Calculated properties

Crystal	Space group	System	Functional	E_CBM − E_peak for the first P K-edge XANES peak (BSE) [eV]	P K-edge linear dichroism [Mb]
SiPF₇	P2₁3	element: P	BSE on r2SCAN	7.2	0.00